DFT results

With PET-MAD-S 1.6+D3(BJ) (machine-learned potential), we obtain for TiSi4C5 in R3m (-2% isotropic strain within the (0001) plane) a volume of 10 A^3/atom.